Calculated properties

| compound | space group | system | functional | result |
|---|---|---|---|---|
| Ni5Si | Cmmm | (010) surface, 10.2 Å film | PBEsol+DMFT | maximum long-time d-shell magnetic moment in the paramagnetic phase 0.245 μ_B; largest instantaneous d-shell moment m_inst 1.008 μ_B; m*/m_band 1.830 |
| Rh2ZnPdBi8 | I4/mmm | - | r²SCAN+SOC | formation energy from the elements -0.05 eV/atom |